{"compound": "ZnInGaO4", "space_group": "R3m, rhombohedral", "system": "As_Ga, ordered model, charge +2, no free-carrier scattering, 1e20 defects/cm³", "method": "HSE06 (partly with r2SCAN force constants) + T-matrix and Boltzmann transport", "remark": "the same calculation in r2SCAN missed its lab check on dopants that give free carriers; the defect's scattering is probably a little low; the real, disordered material conducts heat much less well", "mean phonon-defect scattering rate (0.5 THz) [ns⁻¹]": 0.010, "mean phonon-defect scattering rate (1 THz) [ns⁻¹]": 0.14, "mean phonon-defect scattering rate (1.5 THz) [ns⁻¹]": 0.61, "mean phonon-defect scattering rate (2 THz) [ns⁻¹]": 1.9, "mean phonon-defect scattering rate (3 THz) [ns⁻¹]": 28, "mean phonon-defect scattering rate (4 THz) [ns⁻¹]": 36}
{"compound": "HfO2 + 3.12 at.% Ba (cation basis), orthorhombic Pbca, antipolar, with 1.56% of O sites empty to balance the dopant charge", "system": "clamped to the polar phase's (111) plane at -2% biaxial strain, in its own lowest orientation, one quasi-random Hf31BaO63 cell", "method": "r2SCAN+rVV10", "mean Bader charge of Ba [e]": 1.52, "mean Bader charge of Hf [e]": 2.72, "mean Bader charge of O [e]": -1.36}
{"compound": "α-cristobalite SiO2(101) with 4.9 single silanols per nm²", "system": "O atom (in H5HfO3Si; bonded to H and Hf; accepting an H bond from O; one of 2 alike) of the adsorbed product of the step Hf-O-H* + SiH3(NiPr2) → Hf-O-SiH3* + HNiPr2 (earlier: HfCl4 binds at O-H and loses Cl as HCl, then H2O replaces the grafted group's Cl with OH, releasing HCl (three times)), coverage 0.61 per nm²", "method": "r2SCAN+rVV10", "remark": "the product may have lower forms", "bond length O-H [Å]": 0.96, "bond length O-Hf [Å]": 1.98, "hydrogen-bond length from H to its acceptor (accepted from O) [Å]": 1.79, "height above the adsorbate-free surface's top heavy atom [Å]": 1.4}
{"compound": "vacuum-separated HfO2 (100) slab containing 6 cation planes and constructed from the nonpolar orthorhombic structure (space group Pbcn)", "system": "indexed on a 4.9 × 5.7 × 5.2 Å cell, with 1 × (O replaced by NH) on each face per 30 Å² cell", "method": "r2SCAN+rVV10", "remark": "not checked against measurements", "mean cation Bader charge in cation layer 1 (counted from the surface, mean of both faces) [e]": 2.54, "mean cation Bader charge in cation layer 2 (counted from the surface, mean of both faces) [e]": 2.61, "mean cation Bader charge in cation layer 3 (counted from the surface, mean of both faces) [e]": 2.66}
{"compound": "SrPd2P2", "space_group": "I4/mmm, tetragonal", "system": "r2SCAN structure", "method": "DFT-r2SCAN", "mean Fermi velocity [×10⁵ m/s]": 6.88}
{"compound": "Si(100)-(2×1):Cl with one Cl on each dimer atom", "system": "etch step Cl(g) → Cl (on its neighbour Si), with the surface's Ge-Si (the named bond) parted (the first reaction of Cl• near the Ge-Si dimer bond of (*Si)2(*SiCl)GeCl; Ge in place of the reacting Si atom), 1.18 nm² cell", "method": "HSE06-D3(BJ)//r2SCAN+rVV10", "remark": "this method missed its lab check on barriers; another bond may react more easily; its electronic state is in doubt; semilocal DFT tends to lower or remove radicals' barriers; the etchant has already bound at the start; the path was followed in a higher electronic state; the saddle covers only part of the step; the saddle may be that of another motion", "reverse barrier [eV]": 0.96}
{"compound": "Ti(CH3CH(CH3)O)(CH3C(CH3)O) adsorbed on Si-terminated C54-TiSi2(111)", "method": "r2SCAN+rVV10//rev-vdW-DF2", "remark": "the same calculation in rev-vdW-DF2 missed its lab check", "formation energy (against Ti(s), CH4(g), H2O(g) and H2(g)) [eV]": 1.81}
{"compound": "aqueous B-N scission with OH⁻ as the etching species (B(OH)2-NHSiH3 cluster for SiBN)", "system": "3 further explicit waters, etchant at 1 mol/L, associative path", "method": "r2SCAN-D4/SMD//B3LYP-D4", "remark": "this method missed its lab check", "Gibbs energy of the reactant complex relative to the separated reactants (25 °C) [kJ/mol]": -3.4, "Gibbs energy of the first transition state relative to the separated reactants (B-O forms and H transfer, 25 °C) [kJ/mol]": 52.0, "Gibbs energy of the first intermediate relative to the separated reactants (adduct, 25 °C) [kJ/mol]": 14.9, "Gibbs energy of the second transition state relative to the separated reactants (H transfer, 25 °C) [kJ/mol]": 26.4, "Gibbs energy of the second intermediate relative to the separated reactants (adduct, 25 °C) [kJ/mol]": 27.2, "Gibbs energy of the third transition state relative to the separated reactants (B-N breaks, 25 °C) [kJ/mol]": 27.1}
{"compound": "anatase TiO2 supercell of 8 formula units with 1 Ca and 2 Ta substituting for Ti", "system": "lowest arrangement found, stress-free, space group P1", "method": "r2SCAN+rVV10", "remark": "not checked against measurements", "mean bond length of Ti [Å]": 1.933, "shortest bond of Ti [Å]": 1.757, "effective coordination number of Ti": 5.5, "largest displacement of Ti from its ideal site [Å]": 0.29, "mean bond length of Ta [Å]": 1.971, "shortest bond of Ta [Å]": 1.901}
{"compound": "amorphous As2Se3", "system": "reaction As-As + H2O → As-OH + H-As of one molecule with one As-As bond, at one 2.57 Å bond picked as typical, with the attacked As bonded to 2 Se and 1 As, and the leaving As to 2 Se and 1 As at angles of 96° and 97° to the bond, before the molecule comes", "method": "r2SCAN+rVV10", "remark": "a learned potential made the glass", "Bader charge of the attacked As [e]": 0.36, "Bader charge of the leaving As [e]": 0.33}
{"compound": "C15 Al2Ca", "space_group": "Fd-3m, cubic", "method": "r2SCAN with spin–orbit coupling", "remark": "not checked against measurements", "ballistic conductance per area (across the (001) plane) [×10¹⁵ S/m²]": 0.649, "ballistic conductance per area (across the (110) plane) [×10¹⁵ S/m²]": 0.642, "ballistic conductance per area (across the (111) plane) [×10¹⁵ S/m²]": 0.598, "ballistic conductance per area (mean over all planes) [×10¹⁵ S/m²]": 0.640}
{"compound": "the gas-phase reaction CH3N(CH3)CHCHN(CH3)CH3 → CH3N(CH3)CCH + HN(CH3)2", "method": "ωB97M-V//PBE0-D3(BJ)", "remark": "not checked against measurements", "reaction enthalpy at 298 K [kJ/mol]": 156.1}
{"compound": "S_Ni substitutional defect at the Σ5 (310)[001] symmetric tilt GB in NiSi2 (fluorite)", "system": "substituting on the most open Ni site, one solute atom per 0.92 nm²", "method": "DFT-r2SCAN", "remark": "not checked against measurements; the solute relaxes over 1 Å off that site", "segregation energy from a substitutional site in bulk NiSi2 (negative if bound) [eV]": -2.62}
{"compound": "4H-SiC(0001), with one OH on each top Si atom", "system": "RuO4 adsorbed, 0.98 nm² cell, gas at 10 Pa", "method": "transition-state theory on optB88-vdW//r2SCAN+rVV10", "remark": "not checked against measurements; an electron probably moves on adsorption; on the hexagonally stacked one of this polytype's two terraces", "log10 of the equilibrium fractional coverage by the intact molecule, ignoring reactions (250 °C)": -8.1}
{"compound": "unmodified anatase TiO2(101)", "system": "etch step *TiF2 + HF(g) → *TiF2-F + H (on 1 O) (HF splitting its H-F bond; once the site has reacted with 2 HF), 1.16 nm² cell", "method": "HSE06-D3(BJ)//r2SCAN+rVV10", "remark": "not checked against measurements; a lower path may exist", "activation barrier (from the adsorbed state) [eV]": 0.53, "transition-state energy (relative to the separated reactants) [eV]": -0.08, "reverse barrier [eV]": 0.19}
{"compound": "Cu3Sn", "space_group": "P63/mmc, hexagonal", "method": "r2SCAN with spin–orbit coupling + Boltzmann transport", "remark": "the same calculation in r2SCAN missed its lab check", "phonon-limited resistivity at 673 K (along a) [μΩ cm]": 18.1, "phonon-limited resistivity at 673 K (along c) [μΩ cm]": 15.1, "phonon-limited resistivity at 673 K (averaged over directions) [μΩ cm]": 17.0}